compound & symmetry & system & theory & remark & E$_{surf}$ [J/m²] \\
\hline
MgPd5Zn2 & I4/mmm & (100) surface, 6.1 Å film & BEEF-vdW & doubtful: it includes the strain energy of another functional's geometry & 1.29 \\
Ni2AgIn2 & P3m1 & (11-20) surface, 4.3 Å film & LDA & doubtful: it includes the strain energy of another functional's geometry & 1.26 \\
Ag$_{2}$PdF$_{4}$ & P2$_{1}$/c & (010) slab, 13.1 Å thick & PBEsol & - & 0.38 \\
ScAgCuIn & F$\bar{4}$3m & (110) slab, 11.5 Å thick & AM05 & doubtful: it includes the strain energy of another functional's geometry & 1.44 \\
Y$_{2}$LuScO$_{6}$ & P$\bar{6}$m2 & (11$\bar{2}$0) slab, 5.4 Å thick & HSEsol+SOC & doubtful: it includes the strain energy of another functional's geometry & 1.48 \\
K$_{2}$NaI$_{3}$ & Immm & (100) slab, 4.8 Å thick & PBEsol+D3(BJ) & doubtful: it includes the strain energy of another functional's geometry & 0.33 \\
BaMoFeP2 & I-4m2 & (100) surface, 7.7 Å film & r²SCAN & doubtful: it includes the strain energy of another functional's geometry & 1.47 \\
NiAuSn$_{6}$ & C2/m & (100) slab, 9.4 Å thick & LDA & - & 0.80 \\